At the DFT (LDA) level, magnesium metagermanate (space group P4mm) (at 1 gigapascals) shows a me* of 0.24 m_0.

According to GLLB-SC, Pb₄SSe₃ (space group Pmm2) (remark: doubtful) has a me* of 0.19 m_0.

According to DFT (LDA), tungsten difluoride dioxide (space group Pmc2₁) (-1% (100) biaxial strain) has a me* of 0.55 m_0.

At the DFT-PBEsol level, CuMnO₂ (space group P1̄) (at 5 gigapascals) (remark: doubtful: the gap is so narrow that the bands may be inverted) shows a me* of 0.78 m_0.